DFT results

HSE06 predicts that fluorine on oxygen's site in a stack of monoclinic HfO2(010) sandwiched between TiN(001) electrodes with 3.7 more oxygen atoms per nm² (within the monoclinic HfO2 layer, d = 7.4 Å from the electrode's outermost plane, interface 1, 3 Hf neighbours, 9.4×10¹³ cm^-2) (remark: one site in one model; the charge is unsure) has a charge state adopted at the electrode's Fermi energy of 1 e.